Calculated properties

According to PBEsol ΔSCF on r2SCAN+rVV10 geometries, a surface Hf atom (bonded to 6 O, and to O of the adsorbate; 3.3 Å below the adsorbate-free surface's top heavy atom) beside intact adsorbed EtOH on amorphous HfO2 with a surface OH density of 6.7 nm⁻² (at a coverage of 0.84/nm²) (remark: its lab check passed, but had no case like this; one small patch, and a learned potential made the glass; less sure for a transition metal in a compound) has a Hf 4f7/2 binding energy shift relative to the substrate peak of 0.26 eV.

At the r2SCAN + Boltzmann transport with a constant mean free path level, TaSn2 in Fddd, No. 70 (structure optimized with r2SCAN, axes chosen so that c > b > a) (remark: this method missed its lab check; the bands' parts of the mean Hall coefficient nearly cancel, so unequal scattering could change even its sign) shows a Hall carrier concentration nH at 295 K (from the magnitude of the mean RH) of 7.06 ×10²² cm⁻³ and a ratio of Hall mobility to mean free path (in nm) at 295 K of 0.477 cm²/Vs.